Calculations on Cu₂PdFe [P4mm] with HSE06 hybrid DFT yield a softest optical mode frequency at q = 0 (negative if unstable) of -48.73 cm⁻¹. Calculations on TiPtAg [I4mm] with GGA-PBEsol yield a near-Fermi-level density of states (DOS, window half-width ≈ 0.2 eV) of 0.523 states/eV per atom and a ⟨v_F⟩ of 3.430 10⁵ m/s. Calculations on CaPdZnGa [R3m] with r2SCAN meta-GGA yield a near-Fermi-level density of states (DOS, window half-width ≈ 0.2 eV) of 0.468 states/eV per atom, a ⟨v_F⟩ of 6.374 10⁵ m/s, a ħω_p (directional average) of 5.735 eV, an unscreened plasma energy in the basal plane of 6.638 eV, a c-axis Drude plasma frequency of 3.246 eV and a product of resistivity and electron mean free path, averaged over directions of 12.18 10⁻¹⁶ Ω m². Calculations on ordered LiAgSe₀.₂₅S₀.₇₅ [Cm] with r2SCAN meta-GGA yield a mean S–neighbor distance (7 nearest neighbors) of 2.512 Å and a mean Se–neighbor distance (7 nearest neighbors) of 2.606 Å. With PET-OMat-S (machine-learned potential), we obtain for Al₂Hf₃B₄ [R32] an atomic volume of 12.5 Å³/atom. With r2SCAN meta-GGA, we obtain for ordered BaYAgSTe₁.₅Se₀.₅ [Cm] a longitudinal sound speed in the polycrystalline material of 3.763 km s⁻¹, a polycrystalline transverse sound velocity of 2.159 km s⁻¹ and a Θ_D (elastic) of 233.1 K. With PET-MAD-S 1.6 (machine-learned potential), we obtain for Ba2SrCaSb2 [P-4m2] a softest optical mode frequency at q = 0 (negative if unstable) of 52.78 cm⁻¹. Calculations on CrVZr₂Ge₂ [Immm] with DFT-LDA yield a theoretical band gap E_g of 0.00 eV. With HSE06 hybrid DFT, we obtain for Ti₂HfN₂ [Immm] (under 10 GPa) a near-Fermi-level density of states (DOS, window half-width ≈ 0.2 eV) of 0.291 states/eV per atom. With HSE06+D3(BJ), we obtain for RuSe2 [C2/m] (+1.2% shear strain between [001] and [010]) a strain energy of 0.689 meV atom⁻¹ and a stress in shear of 1.010 GPa. Calculations on Au₄Al₃Ca [P4/mmm] (in the CaMg₃Au₄ lattice) with DFT-LDA yield a near-Fermi-level density of states (DOS, window half-width ≈ 0.2 eV) of 0.370 states/eV per atom. With LAK, we obtain for ordered Mg₀.₂₅Cd₀.₇₅Te [P4̄3m] an atomic volume of 36.8 Å³/atom. Calculations on TiRuIrIn [F-43m] with GGA-PBEsol yield a near-Fermi-level density of states (DOS, window half-width ≈ 0.2 eV) of 0.168 states/eV per atom, a ⟨v_F⟩ of 2.735 10⁵ m/s, a VRH shear modulus G of 102.7 GPa, a modulus of elasticity (Hill average) of 267.6 GPa, a C11 of 341.9 GPa and a C12 of 169.7 GPa. Calculations on SnIn₅Sb₃Te [P1] with DFT-LDA yield a theoretical band gap E_g of 0.00 eV. With HSE06 hybrid DFT, we obtain for CdHg3SeS2Te [Cm] a theoretical band gap E_g of 0.36 eV. Calculations on I₈Br₃Cl [P1] with rVV10 yield a density ρ of 4.591 g/cm^3, a mean distance to the closest neighbouring atom of 2.778 Å, a unit-cell parameter a of 5.303 Å, a lattice constant b of 6.927 Å, a lattice parameter c of 12.99 Å and a mean Br–neighbor distance (2 nearest neighbors) of 2.786 Å.